Q: What does DFT (r2SCAN) give for the (101) surface of HoIr2Si2 (space group I4/mmm) (ending in half a plane of Ho over Ir)?
A: The WF is 3.68 eV.

Task: estimate the r2SCAN+U result for a statistically disordered mixed crystal of BiₓSc₁₋ₓFeO₃ (x = 0.5) (space group R3c).
Answer: average bismuth–oxygen nearest-neighbour (NN) separation 2.35 Å and average scandium–oxygen nearest-neighbour (NN) separation 2.16 Å

Task: estimate the hybrid DFT (HSE06) result for interstitial arsenic in Zn₂CaAs₂ (space group P-3m1) (remark: further charges may be stable).
Answer: (1+/2+) thermodynamic transition level above the valence band edge 0.06 eV, (1+/2+) thermodynamic transition level below the conduction band edge 1.22 eV, (1-/1+) thermodynamic transition level above the valence band edge 0.28 eV and (1-/1+) thermodynamic transition level below the conduction band edge 1.00 eV

Task: estimate the r2SCAN with HSE06 band edges result for an oxygen vacancy in TiZrCa₂Si₂O₁₀ (space group P-1) (Wyckoff 2i, x = 0.27, y = 0.39, z = 0.11, growth conditions giving the defect its lowest formation energy) (remark: further charges may be stable).
Answer: E_f(q = +2, EF = E_VBM) -5.79 eV, E_f(q = +1, EF = E_VBM) -2.00 eV and E_f(q = 0, EF = E_VBM) 2.05 eV

Task: estimate the PBE0 result for Ge on Si's site next to O on N's site in beta-Si3N4 (space group P63/m) (remark: the host may rearrange around O_N(-1)).
Answer: binding energy for Ge_Si⁰ + O_N¹⁻ → (Ge_Si–O_N)¹⁻ (isolated defects minus complex) 2.02 eV

Q: What does r2SCAN with HSE06 band edges give for interstitial gold in Au₂ZnF₈ (space group P2₁/c)?
A: The (1+/2+) thermodynamic transition level above the valence band edge is 0.77 eV, the (1+/2+) thermodynamic transition level below the conduction band edge is 3.15 eV, the (0/1+) thermodynamic transition level above the valence band edge is 2.73 eV, the (0/1+) thermodynamic transition level below the conduction band edge is 1.19 eV, the (1-/0) thermodynamic transition level above the valence band edge is 3.20 eV and the (1-/0) thermodynamic transition level below the conduction band edge is 0.72 eV.

Q: What does r2SCAN with HSE06 band edges give for N on S's site in Cu2CdSnSe2S2 (space group Fmm2) (in the growth that favours it most)?
A: The defect formation energy with EF halfway between the VBM and CBM is 2.95 eV.

Q: What does r2SCAN with HSE06 band edges give for a gallium vacancy in monoclinic Ga₂O₃ (4i position, fractional coordinates 0.09, 0, 0.29) (remark: further charges may be stable)?
A: The (2+/3+) thermodynamic transition level above the valence band edge is 0.60 eV, the (2+/3+) thermodynamic transition level below the conduction band edge is 3.58 eV, the (1+/2+) thermodynamic transition level above the valence band edge is 1.23 eV, the (1+/2+) thermodynamic transition level below the conduction band edge is 2.95 eV, the (2-/1+) thermodynamic transition level above the valence band edge is 1.79 eV and the (2-/1+) thermodynamic transition level below the conduction band edge is 2.39 eV.

Task: estimate the DFT (r2SCAN) result for a (001)-oriented surface of Co₂ErSi₂ (space group I4/mmm) (outermost layer Si, subsurface 2 Co).
Answer: WF 4.64 eV

Q: What does DFT (r2SCAN) give for a (101)-oriented surface of InCo₂Sm (space group Pmma) (outermost layer Sm, subsurface Co and, on the other side, outermost layer Co, subsurface In)?
A: The mean surface energy γ is 1.39 J m⁻² and the isotropic part of the mean tensile surface stress is 1.7 N/m.

Q: What does hybrid DFT (HSE06) give for the (310) surface of MgCd2O3 (space group Cmc21) (ending in O over MgCd2O2, from the bulk band edges)?
A: The conduction band minimum below the vacuum level is 4.38 eV.

Task: estimate the r2SCAN with HSE06 band edges result for an iodine dopant on a selenium site in OsSbSe (space group P2₁/c) (in the growth regime where the defect forms most readily).
Answer: defect formation energy with EF halfway between the VBM and CBM 2.49 eV

Q: What does DD-RSH-CAM give for a magnesium-on-tungsten antisite defect in WMg₃N₄ (space group Pmn2₁)?
A: The (2+/3+) thermodynamic transition level above the valence band edge is 1.32 eV, the (2+/3+) thermodynamic transition level below the conduction band edge is 4.25 eV, the (1+/2+) thermodynamic transition level above the valence band edge is 2.30 eV, the (1+/2+) thermodynamic transition level below the conduction band edge is 3.27 eV, the (2-/1-) thermodynamic transition level above the valence band edge is 3.15 eV and the (2-/1-) thermodynamic transition level below the conduction band edge is 2.42 eV.

Q: What does DFT (r2SCAN) give for the (011) surface of Hf3CN2 (space group Immm) (ending in half a plane of Hf over N, Hf and C)?
A: The surface relaxation Δz of the outer Hf atoms (relative to the slab center, outward positive) is -0.17 Å.

Task: estimate the DFT (r2SCAN) result for Sc₆As₅Te (space group C2/m).
Answer: N(EF) with SOC 0.20 per eV per atom

Task: estimate the DFT (r2SCAN) result for a (101)-oriented surface of RhSmSi₃ (space group I4mm) (outermost layer Si, subsurface Si and Rh).
Answer: WF 4.84 eV